DFT results

Rh₅Ga₂Ge (Pbam, No. 55) / DFT (r2SCAN) / quadrupole coupling size (Ge) 30.0 MHz / highest NQR line (Ge) 4.95 MHz
potassium pentachloronitrosylruthenate(II) (Pnma, No. 62) / DFT (r2SCAN) / quadrupole coupling size (Ru) 45.0 MHz / highest NQR line (Ru) 13.4 MHz / field gradient Vzz (O) 7.71 ×10²¹ V/m² / field gradient's asymmetry (O) 0.04 / quadrupole coupling size (O) 4.77 MHz / highest NQR line (O) 1.43 MHz
HgV₂O₂F₈ (P1̄, No. 2) / r²SCAN+rVV10 / quadrupole coupling size (O) 1.12 MHz / highest NQR line (O) 0.334 MHz
ScTiAs₂ (R3̄m, No. 166) / DFT (r2SCAN) / quadrupole coupling size (Ti) 6.62 MHz / highest NQR line (Ti) 1.42 MHz / field gradient Vzz (As) -0.69 ×10²¹ V/m² / field gradient's asymmetry (As) 0.00 / quadrupole coupling size (As) 5.16 MHz / highest NQR line (As) 2.58 MHz
MnCo (Imma) / DFT (r2SCAN) / quadrupole coupling size (Co) 29.0 MHz / highest NQR line (Co) 6.02 MHz
Zn2GeSe4 (I-42m) / DFT (r2SCAN) / quadrupole coupling size (Ge) 1.14 MHz / highest NQR line (Ge) 0.189 MHz / field gradient Vzz (Se) 29.0 ×10²¹ V/m² / field gradient's asymmetry (Se) 0.65
Na2LuMoO4(PO4) (Ibca) / DFT (r2SCAN) / quadrupole coupling size (Lu) 563 MHz / highest NQR line (Lu) 108 MHz / field gradient Vzz (Mo) -4.29 ×10²¹ V/m² / field gradient's asymmetry (Mo) 0.95 / quadrupole coupling size (Mo) 2.28 MHz / highest NQR line (Mo) 0.609 MHz
VPtGe (P2₁/m, No. 11) / DFT (r2SCAN) / quadrupole coupling size (Ge) 38.3 MHz / highest NQR line (Ge) 6.33 MHz
LaPt₃Sb (I4mm, No. 107) / DFT (r2SCAN) / quadrupole coupling size (Sb) 61.8 MHz / highest NQR line (Sb) 18.5 MHz
ordered V₃Ga₀.₅Al₀.₅ (Amm2, No. 38) / DFT (r2SCAN) / quadrupole coupling size (Al) 1.32 MHz / highest NQR line (Al) 0.378 MHz
La₂Pd₄GeSb₃ (P4̄m2, No. 115) / DFT (r2SCAN) / quadrupole coupling size (Ge) 49.1 MHz / highest NQR line (Ge) 8.19 MHz
Ca₆CuZn (I4/mmm, No. 139) / DFT (r2SCAN) / quadrupole coupling size (Zn) 0.542 MHz / highest NQR line (Zn) 0.163 MHz